First-principles data

With DFT (PBEsol), we obtain for Li2HfBr6 (R-3) a relative permittivity ε_r (electronic contribution, averaged over directions) of 3.750, a polarization-averaged long-wavelength refractive index of 1.937 and an extraordinary minus ordinary refractive index of -0.145.
With DFT (PBEsol), we obtain for Ni2CuSi (I4/mmm) a volume per atom of 10.7 Å^3/atom.
With r2SCAN meta-GGA, we obtain for TaSb4 (C2/c) a density of states within about 0.2 eV of the Fermi energy of 0.436 states/eV per atom.
With DFT (PBEsol), we obtain for Ca4Pd4ZnCd (C2/m) a ΔE_f of -0.65 eV per atom.
With HSE06 hybrid DFT, we obtain for B3GaAs4 (P3m1) (on the lattice of B3GaP4) a calculated bandgap of 0.00 eV.
Calculations on TaMoCuPt (Pmmm) with PET-OMAD-S (machine-learned potential) yield a volume per atom of 14.6 Å^3/atom.
Calculations on Cs2CaCd2S4 (C2/m) ([100] axis strained by +2.4%, remaining dimensions unchanged) with r2SCAN meta-GGA yield a mean nearest-neighbor separation of 2.797 Å, a d_min(Cd–first shell) of 2.478 Å and a longest Cd bond length in the first coordination shell of 2.689 Å.
Calculations on ordered Mg0.5Cd0.5S0.25Te0.75 (Cm) (external pressure of 1.5 GPa) with r2SCAN meta-GGA yield a volume per atom of 30.5 Å^3/atom.
Calculations on Ca2PdPtN2 (Pmmm) with r2SCAN meta-GGA yield a volume per atom of 16.7 Å^3/atom.
Calculations on NaGeSb (P3m1) with r2SCAN meta-GGA yield a lowest Γ-point phonon frequency excluding acoustic modes (imaginary reported as negative) of 87.01 cm^-1.
Calculations on Fr2Rb6Te3Se (Fmm2) with DFT (PBEsol) yield a lowest Γ-point phonon frequency excluding acoustic modes (imaginary reported as negative) of 30.91 cm^-1, a relative permittivity ε_r (electronic contribution, averaged over directions) of 3.655 and a polarization-averaged long-wavelength refractive index of 1.912.
Calculations on LuTaO4 (P2/c) (ε_[010] = +2.4%, uniaxial) with HSE06 hybrid DFT (remark: without LO-TO splitting) yield a highest phonon wavenumber at q = 0 (without LO–TO splitting) of 828 cm^-1.